DFT results

* monoclinic ZrSn2PtSe8 (P2/m), two-dimensional structure, 1 layer: DFT-PBEsol electron affinity (EA) 5.47 eV
* monoclinic W3S4Se2 (Cm), two-dimensional structure, 4 layers: MACE-MPA-0+D3(BJ) (machine-learned potential) cleavage energy 0.53 J/m2
* delafossite PdCoO2(11-20) surface (R-3m), 8.4 Å film: DFT-PBEsol magnetization M 0.13 μ_B/atom
* monoclinic SbNbS4 (P2/m), two-dimensional structure, 2 layers: r2SCAN+D3(BJ)-ATM+SOC DOS within ~0.2 eV of EF 0.171 states/eV per atom